Computed values

| Crystal | Space group | System | Method | Remark | Principal ²⁹Si hyperfine value (smallest in size) [MHz] | Principal ²⁹Si hyperfine value (middle in size) [MHz] | Principal ²⁹Si hyperfine value (largest in size) [MHz] |
|---|---|---|---|---|---|---|---|
| diamond cubic Si | Fd-3m | interstitial F next to interstitial O, charge 0, spin 1/2, about Cs symmetry, nucleus: Si with 3 Si at 2.31 to 2.33 Å and 1 F at 2.40 Å, with the most spin | HSE | this charge is never the stable one; the isotropic part lacks core polarization | -87.9 | -88.0 | -222 |